Within r2SCAN-D4/SMD//B3LYP-D4, the aqueous oxidation of the Si-Si bond of SiH2(OH)-SiH2BH3⁻ (a cluster model of boron-doped silicon) by H2O2 (stepwise oxidation mechanism, 3 additional explicit waters, etchant concentration 1 mol/L) (remark: this method missed its lab check; the change with temperature is unreliable) is found to have a base-10 logarithm of the per-bond Eyring rate in s⁻¹ at 80 °C and an etchant concentration of 1 mol L⁻¹ of -2.0. Within LC-ωPBE-D3(BJ)/SMD//B3LYP-D4, the aqueous cleavage of the Ge-Ge bond of GeH2(OH)-GeH3 (a cluster model of germanium) by HF2⁻ (3 further explicit waters, etchant at 1 mol/L, direct path with no adduct) (remark: this method missed its lab check; the change with temperature is unreliable; the vibrations don't confirm a saddle; ωB97M-V's barriers for Ge and SiGe are far above those from measured etch rates) is found to have a base-10 logarithm of the per-bond Eyring rate in s⁻¹ at 80 °C and an etchant concentration of 1 mol L⁻¹ of -10.1. Within r2SCAN-D4/SMD//B3LYP-D4, aqueous Si-N scission with H3PO4 as the etching species (Si(CH3)3-NHSiH3 cluster for SiCN) (direct reaction in 1 M etchant without forming an adduct, 3 extra explicit solvent waters) (remark: this method missed its lab check; the change with temperature is unreliable; ωB97M-V's Si-N barriers are far below those from measured etch rates) is found to have a base-10 logarithm of the per-bond Eyring rate in s⁻¹ at 80 °C and an etchant concentration of 1 mol L⁻¹ of 3.9 and a base-10 logarithm of the per-bond Eyring rate in s⁻¹ at 160 °C and an etchant concentration of 1 mol L⁻¹ of 3.7. Within r2SCAN-D4/SMD//B3LYP-D4, the breaking of the silicon–oxygen bond of SiF3-OSiH3, a cluster mimicking SiO2, by the F⁻ anion with the NH4⁺ cation in water (3 extra explicit H2O, [preassociated etchant] = 1 M, associative mechanism) (remark: this method missed its lab check; the change with temperature is unreliable) is found to have a base-10 logarithm of the per-bond Eyring rate in s⁻¹ at 80 °C and a pre-associated etchant concentration of 1 mol L⁻¹ of 7.3. W–O bond cleavage in WO2(OH)-OWO2OH (a cluster model of WO3) by OH⁻ in aqueous solution (1 further explicit water, etchant at 1 mol/L, hydrolysis) was studied in ωB97M-V/C-PCM//B3LYP-D4 (remark: this method missed its lab check; the change with temperature is unreliable; the metal has fewer neighbors than in many solids, so may react far more easily than its film; the metal may hold too few waters; with so few waters the separated reactants lie too high, so the etchant seems too reactive; ωB97M-V's barriers on metals are below measured ones; forms with a further bridge, which can be much lower, were left out), where its base-10 logarithm of the per-bond Eyring rate in s⁻¹ at 80 °C and an etchant concentration of 1 mol L⁻¹ equals 12.9. the aqueous cleavage of the Si-O bond of Si(OH)3-OSO2OH (a cluster model of SiO2 in sulfuric acid) by OH⁻ (3 additional explicit water molecules, 1 M etchant, associative mechanism) was studied in PBE0-D3(BJ)/SMD//B3LYP-D4 (remark: this method missed its lab check; the change with temperature is unreliable), where its base-10 logarithm of the per-bond Eyring rate in s⁻¹ at 80 °C and an etchant concentration of 1 mol L⁻¹ equals 6.2. Within PBE0-D3(BJ)/SMD//B3LYP-D4, the aqueous cleavage of the Si-O bond of Si(CH=CH2)(OH)2-OSiH3 (a cluster model of a low-k film or a silane's monolayer) by water (helped by H3PO4) (3 additional explicit water molecules, 1 M etchant, associative mechanism) (remark: this method missed its lab check; the change with temperature is unreliable) is found to have a base-10 logarithm of the per-bond Eyring rate in s⁻¹ at 80 °C and an etchant concentration of 1 mol L⁻¹ of -1.1 and a base-10 logarithm of the per-bond Eyring rate in s⁻¹ at 160 °C and an etchant concentration of 1 mol L⁻¹ of -0.8. the aqueous cleavage of the Si-N bond of Si(NH2)2F-NHSiH3 (a cluster model of silicon nitride) by H3PO4 (1 further explicit water, etchant at 1 mol/L, associative path) was studied in LC-ωPBE-D3(BJ)/SMD//B3LYP-D4 (remark: this method missed its lab check; the change with temperature is unreliable; probably overstates the barrier, as another protonated group would leave first; ωB97M-V's Si-N barriers are far below those from measured etch rates), where its base-10 logarithm of the per-bond Eyring rate in s⁻¹ at 80 °C and an etchant concentration of 1 mol L⁻¹ equals 8.2 and its base-10 logarithm of the per-bond Eyring rate in s⁻¹ at 160 °C and an etchant concentration of 1 mol L⁻¹ equals 8.8. Within LC-ωPBE-D3(BJ)/SMD//B3LYP-D4, the aqueous cleavage of the Hf-O bond of Hf(OH)3-OHf(OH)3 (a cluster model of HfO2) by acid hydrolysis with H3O⁺ (1 further explicit water, etchant at 1 mol/L, hydrolysis) (remark: this method missed its lab check; the change with temperature is unreliable; the metal has fewer neighbors than in many solids, so may react far more easily than its film; the metal may hold too few waters; with so few waters the separated reactants lie too high, so the etchant seems too reactive; ωB97M-V's barriers on metals are below measured ones; forms with a further bridge, which can be much lower, were left out) is found to have a base-10 logarithm of the per-bond Eyring rate in s⁻¹ at 80 °C and an etchant concentration of 1 mol L⁻¹ of 4.2 and a base-10 logarithm of the per-bond Eyring rate in s⁻¹ at 160 °C and an etchant concentration of 1 mol L⁻¹ of 5.7. Within PBE0-D3(BJ)/SMD//B3LYP-D4, the HF2⁻ pathway for Si–O cleavage of the SiO_xN_y model cluster Si(NHSiH3)(OSiH3)(OH)-OSiH3 in water (3 additional explicit water molecules, 1 M etchant, associative mechanism) (remark: this method missed its lab check; the change with temperature is unreliable) is found to have a base-10 logarithm of the per-bond Eyring rate in s⁻¹ at 80 °C and an etchant concentration of 1 mol L⁻¹ of 3.7. Within ωB97M-V/C-PCM//B3LYP-D4, the splitting of the silicon model compound Si(SiH3)2(OH)-SiH3 at the Si-Si bond by the NH2O⁻ anion in water (3 additional explicit water molecules, 1 M etchant, associative mechanism) (remark: this method missed its lab check; the change with temperature is unreliable) is found to have a base-10 logarithm of the per-bond Eyring rate in s⁻¹ at 80 °C and an etchant concentration of 1 mol L⁻¹ of 7.5. the aqueous cleavage of the Si-O bond of Si(CH=CH2)(OH)2-OSiH3 (a cluster model of a low-k film or a silane's monolayer) by acid hydrolysis with H3O⁺ (3 additional explicit water molecules, 1 M etchant, associative mechanism) was studied in LC-ωPBE-D3(BJ)/SMD//B3LYP-D4 (remark: this method missed its lab check; the change with temperature is unreliable; a structure keeps a stray imaginary mode; probably too high, as the hydronium must stay beside the bond), where its base-10 logarithm of the per-bond Eyring rate in s⁻¹ at 80 °C and an etchant concentration of 1 mol L⁻¹ equals -1.9 and its base-10 logarithm of the per-bond Eyring rate in s⁻¹ at 160 °C and an etchant concentration of 1 mol L⁻¹ equals -1.1. the aqueous cleavage of the Ge-O bond of GeCl(OH)2-OGeH3 (a cluster model of GeO2) by HF (3 further explicit waters, etchant at 1 mol/L, associative path) was studied in ωB97M-V/C-PCM//B3LYP-D4 (remark: this method missed its lab check; the change with temperature is unreliable), where its base-10 logarithm of the per-bond Eyring rate in s⁻¹ at 80 °C and an etchant concentration of 1 mol L⁻¹ equals 6.1. the splitting of the silicon model compound Si(OH)2F-SiH3 at the Si-Si bond by the HF2⁻ anion in water (3 additional explicit water molecules, 1 M etchant, associative mechanism) was studied in LC-ωPBE-D3(BJ)/SMD//B3LYP-D4 (remark: this method missed its lab check; the change with temperature is unreliable), where its base-10 logarithm of the per-bond Eyring rate in s⁻¹ at 80 °C and an etchant concentration of 1 mol L⁻¹ equals -1.6. Within LC-ωPBE-D3(BJ)/SMD//B3LYP-D4, Si-Ge bond oxidation in an aqueous medium with H2O2 as the oxidizing agent (SiGe represented by a SiH(GeH3)(SiH3)-GeH3 cluster) (stepwise oxidation mechanism, 3 additional explicit waters, etchant concentration 1 mol/L) (remark: this method missed its lab check; the change with temperature is unreliable; ωB97M-V's barriers for Ge and SiGe are far above those from measured etch rates) is found to have a base-10 logarithm of the per-bond Eyring rate in s⁻¹ at 80 °C and an etchant concentration of 1 mol L⁻¹ of -12.2. the Si(NH2)(OH)2-NHSiH3 + H3O⁺ acid hydrolysis reaction in water (Si–N cleavage, silicon nitride cluster model) (3 additional explicit water molecules, 1 M etchant, associative mechanism) was studied in r2SCAN-D4/SMD//B3LYP-D4 (remark: this method missed its lab check; the change with temperature is unreliable; ωB97M-V's Si-N barriers are far below those from measured etch rates), where its base-10 logarithm of the per-bond Eyring rate in s⁻¹ at 80 °C and an etchant concentration of 1 mol L⁻¹ equals 9.9 and its base-10 logarithm of the per-bond Eyring rate in s⁻¹ at 160 °C and an etchant concentration of 1 mol L⁻¹ equals 9.4. the aqueous cleavage of the Si-O bond of SiF3-OSO2OH (a cluster model of SiO2 in sulfuric acid) by HF with H3O⁺ (3 extra explicit H2O, [preassociated etchant] = 1 M, associative mechanism) was studied in PBE0-D3(BJ)/SMD//B3LYP-D4 (remark: this method missed its lab check; the change with temperature is unreliable), where its base-10 logarithm of the per-bond Eyring rate in s⁻¹ at 80 °C and a pre-associated etchant concentration of 1 mol L⁻¹ equals 9.2. Within ωB97M-V/C-PCM//B3LYP-D4, the wet-etch step in which HF and H3O⁺ in water jointly break the Si-O bond of the SiO2 cluster model Si(OSiH3)2F-OSiH3 (3 extra explicit H2O, [preassociated etchant] = 1 M, associative mechanism) (remark: this method missed its lab check; the change with temperature is unreliable) is found to have a base-10 logarithm of the per-bond Eyring rate in s⁻¹ at 80 °C and a pre-associated etchant concentration of 1 mol L⁻¹ of -1.0. Hf–O bond cleavage in Hf(OH)3-OHf(OH)3 (a cluster model of HfO2) by OH⁻ in aqueous solution (1 M etchant, +3 explicit H2O, hydrolytic cleavage) was studied in PBE0-D3(BJ)/SMD//B3LYP-D4 (remark: this method missed its lab check; the change with temperature is unreliable; the metal has fewer neighbors than in many solids, so may react far more easily than its film; the metal may hold too few waters; ωB97M-V's barriers on metals are below measured ones; forms with a further bridge, which can be much lower, were left out), where its base-10 logarithm of the per-bond Eyring rate in s⁻¹ at 80 °C and an etchant concentration of 1 mol L⁻¹ equals 5.5. Si-Si bond cleavage in Si(SiH3)(OH)2-SiH3 (a cluster model of silicon) by F⁻ in aqueous solution (3 additional explicit water molecules, 1 M etchant, associative mechanism) was studied in ωB97M-V/C-PCM//B3LYP-D4 (remark: this method missed its lab check; the change with temperature is unreliable), where its base-10 logarithm of the per-bond Eyring rate in s⁻¹ at 80 °C and an etchant concentration of 1 mol L⁻¹ equals 5.8. the wet-etch step in which aqueous HF cleaves the Si-H bond of SiGeSn (modeled as the cluster Si(SiH3)(SnH3)(OH)-H) (3 additional explicit water molecules, 1 M etchant, associative mechanism) was studied in r2SCAN-D4/SMD//B3LYP-D4 (remark: this method missed its lab check; the change with temperature is unreliable), where its base-10 logarithm of the per-bond Eyring rate in s⁻¹ at 80 °C and an etchant concentration of 1 mol L⁻¹ equals 3.6. aqueous Si-O scission with HF as the etching species (Si(OSiH3)2(OH)-OSiH3 cluster for SiO2) (3 additional explicit water molecules, 1 M etchant, associative mechanism) was studied in DLPNO-CCSD(T)/CBS//B3LYP-D4 plus ωB97M-V/SMD solvation (remark: this method missed its lab check; the change with temperature is unreliable), where its base-10 logarithm of the per-bond Eyring rate in s⁻¹ at 80 °C and an etchant concentration of 1 mol L⁻¹ equals 0.4. the aqueous cleavage of the B-O bond of [B(OH)F2-OSiH3]⁻ (a cluster model of borosilicate glass) by water (3 further explicit waters, in pure water, dissociative path) was studied in DLPNO-CCSD(T)/CBS//B3LYP-D4 plus ωB97M-V/SMD solvation (remark: this method missed its lab check; the change with temperature is unreliable; rough, as its top isn't a saddle), where its log₁₀(k_TST/s⁻¹) per bond (pure H₂O, 80 °C) equals -4.6 and its log₁₀(k_TST/s⁻¹) per bond (pure H₂O, 160 °C) equals -2.8. Within LC-ωPBE-D3(BJ)/SMD//B3LYP-D4, aqueous Ge-O scission with H3PO4 as the etching species (GeF3-OGe(OH)3 cluster for GeO2) (3 additional explicit water molecules, 1 M etchant, associative mechanism) (remark: this method missed its lab check; the change with temperature is unreliable) is found to have a base-10 logarithm of the per-bond Eyring rate in s⁻¹ at 80 °C and an etchant concentration of 1 mol L⁻¹ of 5.5 and a base-10 logarithm of the per-bond Eyring rate in s⁻¹ at 160 °C and an etchant concentration of 1 mol L⁻¹ of 6.8.